Simulation summary

Q: What does HSE06@PBE give for GaAlAs$_{2}$(11$\bar{2}$0) surface in P3m1, trigonal (slab thickness = 6.0 Å)?
A: The CBM depth below vacuum is 4.31 eV.

Q: What does DFT (LDA) give for AuCu2Sn3 in C2/m?
A: The mean density of states in a window of roughly ±0.4 eV centred on E$_{F}$ is 0.333 states/eV per atom.

Q: What does MACE-MPA-0 (machine-learned potential) give for a sheet of RhAsI in P3m1 (1 layer) (remark: doubtful: it includes the strain energy of another functional's geometry)?
A: The E$_{form}$ is -0.14 eV per atom.

Q: What does DFT-PBE give for Ga6PNAs3Sb in P1?
A: The mean density of states in a window of roughly ±0.4 eV centred on E$_{F}$ is 0.082 states/eV per atom.